{"formula": "Ba4Hf3S10", "sg": "I4/mmm", "xc": "HSE06", "computed smallest valence-to-conduction band separation at the same k-point [eV]": 1.80, "computed fundamental gap including spin–orbit effects [eV]": 1.43}
{"formula": "SrTi2Bi2O", "sg": "P4/mmm", "xc": "PBEsol", "formation enthalpy [eV/atom]": -1.26}